H–Si(110) (one Si–H bond per top-layer atom), surface Si atom (bonded to 3 Si, and to Hf of the adsorbate; 0.1 Å above the adsorbate-free surface's top heavy atom) beside the adsorbed product of the step Si-H* + HfCl4 → Si-HfCl3* + HCl, coverage 0.80 per nm² by HSE06 ΔSCF on r2SCAN+rVV10 geometries (remark: its lab check passed, but had no case like this; the product may have lower forms) => Si 2p3/2 binding energy (referenced to the vacuum level of the adsorbate-free surface, calibrated to one measured line) 103.77 eV, ΔE_B(Si 2p3/2) relative to the substrate line -0.18 eV